Computed values

Q: What does HSE06 hybrid DFT give for Ni2GeO4 (space group Fd-3m) (at 12 GPa)?
A: The lattice constant a is 8.089 Å, the density is 6.375 g/cm³, the mean distance to the nearest neighbour is 1.830 Å, the shortest distance from Ni to its first shell of neighbours is 2.021 Å, the longest distance from Ni to its first shell of neighbours is 2.021 Å and the change in volume is -5.040 %.
As measured, Ni2GeO4 (spinel, Fd-3m) at ambient pressure has a = 8.221 Å.

Q: What does r2SCAN meta-GGA give for Al2PBi (space group No. 122) (uniaxial strain ε = +3% along [001])?
A: The lattice constant a is 5.856 Å, the lattice constant c is 12.02 Å, the density is 4.735 g/cm³, the mean distance to the nearest neighbour is 2.489 Å, the shortest distance from Bi to its first shell of neighbours is 2.727 Å and the longest distance from Bi to its first shell of neighbours is 2.727 Å.

Task: estimate the HSE06 hybrid DFT result for AgInGeSe4 (space group I-4).
Answer: lattice constant a 5.861 Å, lattice constant c 11.01 Å, density 5.370 g/cm³, mean distance to the nearest neighbour 2.453 Å, shortest distance from Se to its first shell of neighbours 2.375 Å and longest distance from Se to its first shell of neighbours 2.684 Å

Task: estimate the r2SCAN meta-GGA result for BaHfBi2 (space group R-3m).
Answer: lattice constant a 4.457 Å, lattice constant c 23.90 Å, density 8.892 g/cm³, mean distance to the nearest neighbour 3.151 Å, shortest distance from Ba to its first shell of neighbours 3.503 Å and longest distance from Ba to its first shell of neighbours 3.503 Å